DFT results

Formula, System, Theory, Remark, Result
YF3(010), "reaction Y* + 3 F* + 3 HNMe2(g) → Y vacancy + Y(NMe2)3(g) + 3 HF(g) at a top Y atom (originally bonded to 8 F), 1.66 nm² cell", r²SCAN+rVV10, this method missed its lab check on which materials etch, energy change of the overall reaction per etched atom 10.93 eV
decomposition of adsorbed CH2OH to adsorbed HCHO and adsorbed H on the silicon-terminated (10-11) face of hexagonal MoSi2, -, RPBE//rev-vdW-DF2, not checked against measurements; the surface itself rearranges, ΔrE for separately adsorbed species -0.88 eV
bare amorphous InGaZnO4, "C atom (bonded to 3 H and C; C-C 1.53 Å; 0.3 Å below the adsorbate-free surface's top heavy atom) of intact adsorbed GaEt3, coverage 0.86 per nm²", r²SCAN+rVV10, "one small patch, and a learned potential made the glass; partly dissociated, with a bond stretched by over 18%; at best metastable, as a reacted form is lower", shortest C-H bond distance 1.09 Å; longest C–H bond length 1.10 Å
alpha-quartz silica, "Mg_Si–C_Si pair, charge -2, C1 symmetry, atom: the defect's C, with 4 O as neighbours", r2SCAN, -, largest principal self-force constant with all other atoms frozen 57.4 eV/Å²; middle eigenvalue of the on-site force-constant matrix with all other atoms held fixed 31.2 eV/Å²; on-site force constant along the softest direction (all other atoms fixed) 26.7 eV/Å²